DFT-r2SCAN predicts that Mg solute at the Al Σ5(310)[001] STGB (fcc) (solute coverage 0.99 atoms/nm²) (remark: this method missed its lab check) has a lowest segregation energy E_seg,min with respect to the most stable solute site in bulk Al (negative if bound) of -0.59 eV.
r²SCAN+rVV10 predicts that tetrakis(dimethylamido)hafnium(IV) on the bare (110) face of niobium (adsorbed without dissociation, 0.81/nm²) has a d_min(N_ads-Nb_surf) of 2.32 Å, a largest change in d(Hf–N) from the free to the adsorbed molecule of 0.133 Å, a largest change in d(C–N) from the free to the adsorbed molecule of 0.026 Å and a largest change in d(C–H) from the free to the adsorbed molecule of 0.015 Å.
ωB97X-D3(BJ) gives the gas-phase ligand exchange TiH2F2 + AlH3 → TiH3F + AlH2F a length of the newly formed Ti–H bond in the first product of 1.69 Å, a Mayer bond order of the new Ti-H bond in the first product of 0.97, a Hirshfeld charge q(Ti) in the first product of 0.62 e, an Al-F bond length in the second product (bond formed by the reaction) of 1.66 Å, an Al–F Mayer bond order in the second product (new bond) of 1.08 and an Al Hirshfeld charge (product 2) of 0.61 e.
DFT-PBEsol predicts that a 3-atom Mn cluster on bare ZrN(100) (unreacted with the surface) (remark: the same calculation in r2SCAN+rVV10 missed its lab check; its magnetic state differs between methods) has an energy of the non-flat (heaped or upright) geometry referenced to the flat-lying geometry of 0.21 eV.